G0W0@ωB97X-D3(BJ)//ωB97X-D3(BJ) run on gaseous Mn(O2CH)2, name: bis(formato)manganese (remark: not checked against measurements) finished: vertical ionization energy from occupied level 7 (counted from the HOMO, degenerate levels as one) = 12.9 eV, vertical ionization energy from occupied level 8 (counted from the HOMO, degenerate levels as one) = 13.4 eV, vertical ionization energy from occupied level 9 (counted from the HOMO, degenerate levels as one) = 13.5 eV, vertical ionization energy from occupied level 10 (counted from the HOMO, degenerate levels as one) = 13.6 eV, vertical ionization energy from occupied level 11 (counted from the HOMO, degenerate levels as one) = 15.8 eV, vertical ionization energy from occupied level 12 (counted from the HOMO, degenerate levels as one) = 16.5 eV
rev-vdW-DF2 run on Ru(0001), with a quarter layer of O in hcp hollows (2×2), band of the rock of CH3 bonded to Al (mixed with the rock of CH3 bonded to Al and Ru; Al-C stretch of CH3 bonded to Al; the higher in wavenumber of 2 such; one mode per cell) at the reacting site after the step AlMe3 → AlMe2* + Me*, 1.0 nm² cell (remark: not checked against measurements; the product may have lower forms) finished: infrared intensity per cell for polarization perpendicular to the surface = 42 km/mol
PBEsol run on 8-formula-unit perovskite CaTiO3 cell containing 1 In in place of Ti and 1 H on interstitial sites, lowest arrangement found, stress-free, space group P1, pseudocubic axes a ≤ b ≤ c, single domain at 0 K and fixed strain (remark: the same calculation in r2SCAN+rVV10 missed its lab check; the cell is polar, so this may be a frozen ferroelectric's response; r2SCAN+rVV10 overestimates undoped CaTiO3's permittivity) finished: lowest principal static dielectric constant = 44.6, median eigenvalue of the static permittivity tensor ε_s = 68.3, largest eigenvalue of the static dielectric tensor = 178
HSE06 on r2SCAN geometries run on amorphous In-Zn mixed oxide with a molar In-to-Zn ratio of 2:1, In atom (bonded to 5 O at 2.08 to 2.28 Å), defect-free, quenched sample 3 (remark: such values missed their lab check, which had only other elements; a learned potential made the glass) finished: ¹¹⁵In nuclear quadrupole coupling constant (C_Q) = 329 MHz
r2SCAN run on RuSi (space group Pm-3m), in tension along [221], other stresses relaxed (remark: past the first instability in r2SCAN) finished: elastic strain energy per atom under a tensile strain of 22.5% = 268.4 meV per atom, elastic strain energy per atom under a tensile strain of 25% = 307.3 meV per atom, elastic strain energy per atom under a tensile strain of 27.5% = 345.4 meV per atom, elastic strain energy per atom under a tensile strain of 30% = 382.5 meV per atom
HSE06 on r2SCAN+rVV10 geometries run on wurtzite AlN with In on 8.33% of the cation sites and Lu on 8.33% of the cation sites, stress-free, one quasi-random Al40In4Lu4N48 cell, uniform polarization reversal through the layered hexagonal structure finished: calculated E_gap (at the transition state) = 3.66 eV
r2SCAN+rVV10//rev-vdW-DF2 run on reaction Al(Me-amd)* → Al* + Me-amd* on Al-terminated NiAl(100), Me-amd: N,N'-dimethylacetamidinate (remark: this method puts whole depositions too far uphill) finished: ΔE of reaction with adsorbates at infinite separation = -0.39 eV
r2SCAN molecular dynamics run on pristine monoclinic HfO2(-111), one impact of a neutral 5 eV H atom, incident along the normal, on a line that passes 0.80 Å from O 1.2 Å below the top and 1.59 Å from Hf 1.2 Å below the top, slab at 0 K, depths below the host's highest atom, negative above it (remark: the total energy wasn't well conserved; one trajectory, not a mean) finished: potential energy change at 14.6 fs = 1.50 eV, potential energy change at 17.1 fs = 1.35 eV, potential energy change at 31.1 fs = 4.13 eV, potential energy change at 46.7 fs = 2.33 eV, potential energy change at 87.5 fs = 2.40 eV, potential energy change at 152.1 fs = 2.01 eV
TASK run on nitrogen on the oxygen site near the interface of a-SiO2 on a-InGaZnO4, 6.5 Å into the amorphous InGaZnO4 from interface 1, at a site bonded to 1 Ga + 1 In + 1 Zn (remark: one site in one model; includes a wider rearrangement of the stack; a lower state of another sort isn't counted; not converged with the cell's size; an unsure charge correction; the same calculation in HSE06 missed its lab check) finished: effective correlation energy U_eff at charge state +4 = 1.21 eV
all-electron r2SCAN ΔSCF on r2SCAN+rVV10 geometries run on gaseous ethylene glycol, O atom (bonded to H and C; O-C 1.42 Å), isolated molecule finished: ΔE_B(O 1s) relative to O bound to 2 H in H2O(g) = -1.25 eV
PBEsol run on otherwise Cl-covered Si(001)-2×1, band of the antisymmetric Si-Cl stretch of Cl bonded to Si (one mode per cell) at the reacting site after the step SiHCl3(g) → SiHCl2* + Cl* (at the two atoms of one dimer (bare Si and bare Si)), 2.4 nm² cell (remark: not checked against measurements; the product may have lower forms) finished: infrared intensity per cell for polarization perpendicular to the surface = 0.0 km/mol
HSE06 run on ZnO, nearest-neighbor S_O–Li_Zn pair, in its lowest form at each charge (remark: not checked against measurements) finished: lowest of the three principal elastic dipole components, charge +1, Fermi level pinned to the VBM (positive = lattice dilation) = 3.4 eV, intermediate principal value of the elastic dipole tensor (positive = expansive) for charge state +1, Fermi level at the VBM = 11.9 eV, highest principal component of the elastic dipole tensor, P_max (charge state +1, Fermi level at the valence band maximum, positive for expansion of the host) = 16.2 eV
PBEsol run on P replacing Ni at the coincidence-site interface joining the (110) face of NiAl to the N-terminated (000-1) face of wurtzite AlN, one solute atom per 0.93 nm², matched at 8:11 surface cells, rotated by 12.4°, AlN strained by 3.7% and -2.7% (remark: not checked against measurements; an idealized interface, with no sites tried inside the AlN; the solute relaxes over 1 Å off that site) finished: energy of the solute at its most stable segregation site minus that on a substitutional site in bulk NiAl = -2.04 eV
r2SCAN+rVV10//rev-vdW-DF2 run on reaction MoCp(CO)2(NO)* + O* → Mo(CO)2(NO)* + cyclo[CH(O)CHCHCHCH]* on Mo(110) precovered with 11.4 O per nm², 1.75 nm² cell (remark: the same calculation in rev-vdW-DF2 missed its lab check on clean surfaces' barriers; the layer rearranges into a higher form than its reference, and a lower one may exist; the layer rearranges into a lower form than its reference; the layer has a lower arrangement that the search missed; the path's real top is probably higher; only an estimate, as no saddle converged) finished: ΔE‡ from the separately adsorbed reactants = 4.45 eV
one-shot HSE06 on r2SCAN+rVV10 orbitals and geometries run on freestanding (100)-oriented cubic Fm-3m ZrO2 thin film with a thickness of 6 cation layers, with 2 H2O taken up on each face per 26 Å² cell (remark: not checked against measurements) finished: E_rel of the parent crystal (reference: bulk monoclinic P21/c) = 174.4 meV per cation
rev-vdW-DF2 run on step CH2C* → CH2* + C* on θ-CuAl2(101) terminated by both Al and Cu finished: breaking C–C bond length in the transition state = 2.44 Å, absolute value of the transition-state imaginary frequency, frozen slab = 366 cm-1, net Bader charge of the adsorbate at the transition state = -3.02 e, zero-point energy contribution to the forward activation barrier = -0.11 eV
harmonic transition-state theory on RPBE//rev-vdW-DF2 run on reaction Co(tmeda)Cl2* → Co(tmeda)Cl* + Cl* on Co/Si-terminated CoSi(100) precovered with 2.6 N(CH3)2 per nm², 1.56 nm² cell, tmeda: tetramethylethylenediamine (remark: any barrier to entering the layer is left out; no saddle was found on the path; may be too fast, as any rise to the separated fragments isn't counted) finished: decadic logarithm of the reactive sticking coefficient at 300 °C in the absence of blocking by the layer = -20.3
r2SCAN run on PdSi (space group Pnma), freestanding 1.38-nm-thick (010)-oriented thin film, 8 atomic layers (remark: this method missed its lab check on elements' work functions) finished: WF = 4.70 eV
r2SCAN+rVV10//rev-vdW-DF2 run on solid C16H41N3Si3 (SMILES CC(C)N=C(N(C(C)C)[Si](C)(C)C)N([Si](C)(C)C)[Si](C)(C)C), molecular crystal, space group P-1, 2 formula units per primitive cell (remark: the same calculation in rev-vdW-DF2 missed its lab check on differences between like compounds; melting and decomposition are ignored) finished: vapour pressure at 25 °C expressed as log₁₀(p/Pa) = -3.1, vapour pressure at 100 °C expressed as log₁₀(p/Pa) = 0.8, vapour pressure at 150 °C expressed as log₁₀(p/Pa) = 2.6, vapour pressure at 200 °C expressed as log₁₀(p/Pa) = 4.1, temperature giving 1 Torr saturation vapor pressure over the solid = 408 K
DD-r2SCAN run on InGaZnO4 (space group P2/m), nearest-neighbor Si_Ga–N_O pair, with its cations ordered, on the O site with 2 Ga + 2 Zn neighbours at a mean 2.03 Å, net spin 1 μB at charge +3 and 0 μB at charge +2 (remark: the pair isn't bound at some charges; the carrier changes its orbital on the way; such barriers missed their lab check, and real ones can be far lower) finished: classical thermal barrier for electron capture from the 1D configuration-coordinate model, starting charge state +3 = 0.20 eV, ΔE_b for e⁻ capture (Marcus), initial charge state +3 = 0.17 eV, Marcus-theory energy barrier to hole capture, initial charge +2 = 0.03 eV
r2SCAN+rVV10//rev-vdW-DF2 run on Cl loss from SiCl2* to give SiCl* and Cl* on the Si-terminated (110) facet of Mo3Si already carrying 14.8 F adatoms per nm², 1.35 nm² cell (remark: not checked against measurements; the surface itself rearranges; the layer rearranges into a lower form than its reference; the layer rearranges into a higher form than its reference, and a lower one may exist; the layer has a lower arrangement that the search missed; may include a further rebuilding of the surface) finished: ΔE of reaction with adsorbates at infinite separation = 0.13 eV
PBE0-D3(BJ)//ωB97X-D3(BJ) run on gas-phase dissociative ionization e⁻ + MnCp(CO)2(OH2) → MnCp(CO)2 + H2O⁺ + 2 e⁻ (remark: not checked against measurements; the double hybrid and the other functionals disagree; a ground state's spin is unsure) finished: thermochemical threshold E_th(0 K) = 12.82 eV
DD-r2SCAN run on zinc-blende GaAs (space group F-43m), O on As's site next to Si on As's site, in its lowest form at each charge finished: P_min (q = 0), lowest principal value of the elastic dipole tensor P_ij (P > 0 for expansion) = -11.0 eV, P_2 (q = 0), elastic dipole tensor eigenvalue with P_1 ≤ P_2 ≤ P_3 (positive for expansion) = -10.8 eV, elastic dipole tensor, max. principal value (q = 0, > 0 for expansion) = -0.4 eV
r2SCAN run on amorphous Ga-Zn mixed oxide with a molar Ga-to-Zn ratio of 1:5, O atom (bonded to 4 Zn at 1.81 to 2.41 Å), defect-free, quenched sample 7 (remark: such values missed their lab check; a learned potential made the glass) finished: ¹⁷O NMR quadrupolar coupling parameter C_Q = 3.66 MHz, asymmetry η_Q of the quadrupole coupling tensor = 0.68